Computed values

Task: estimate the PBEsol on rescaled r2SCAN geometries result for a freestanding 2.32 nm (0001) film of Ti (P6$_{3}$/mmc) (10 atomic layers, 300 K, current along [1-100]) (remark: not checked against measurements; functionals differ widely on its moments).
Answer: ballistic conductance per width (Fermi level shifted by -0.2 eV) 21.3 G₀/nm, ballistic conductance per width (Fermi level shifted by -0.1 eV) 22.1 G₀/nm, ballistic conductance per width (Fermi level shifted by +0.1 eV) 25.5 G₀/nm and ballistic conductance per width (Fermi level shifted by +0.2 eV) 29.9 G₀/nm

Task: estimate the r2SCAN ΔSCF on HSE06 geometries result for a Ga atom (bonded to 4 O at 1.86 to 1.89 Å; 2.9 Å from the defect's centre; 1.2 Å into the amorphous In3GaZn2O8 from the interface) at an O vacancy (charge +2; 1.1 Å into the amorphous In3GaZn2O8 from the interface) in a stack of amorphous Al2O3 on amorphous In3GaZn2O8 (remark: atoms' shifts narrowly missed their lab check; one small model of the interface; includes a wider rearrangement of the stack).
Answer: core-level Ga 2p binding-energy shift (relative to the mean line inside the amorphous In3GaZn2O8 without the defect) 0.95 eV